{"formula": "reduced-density amorphous InGaZnO4 (ρ = 4.75 g cm⁻³)", "case": "O atom (bonded to 2 In and 1 Ga; 3.44 Å from the defect) at an O vacancy holding two H (charge +2; as one H on metal and a hydroxyl; the missing O was bonded to 2 In and 1 Zn; nearest metals In at 2.0 Å, Zn at 2.5 Å, Zn at 2.8 Å, Zn at 3.7 Å and Ga at 4.0 Å)", "xc": "DFT-r2SCAN", "remark": "such values missed their lab check; a learned potential made the glass; includes a lasting rearrangement of the glass", "quadrupole coupling C_Q of ¹⁷O [MHz]": 5.96, "field-gradient asymmetry η": 0.60}